| formula | system | method | remark | Bader charge of that O [e] |
|---|---|---|---|---|
| oxygen interstitial in melt-quenched amorphous InGaZnO4 (3 K/ps) | charge -1, with O bonded to Zn at 2.01 Å, Ga at 2.01 Å, In at 2.28 Å | r2SCAN meta-GGA | a learned potential made the glass | -0.88 |